Simulation summary

Within PBEsol, lithium fluoride [Fm3̄m, cubic] (at 12 gigapascals) (remark: doubtful) is found to have a hole eff. mass (directional harmonic avg.) of 2.200 m₀.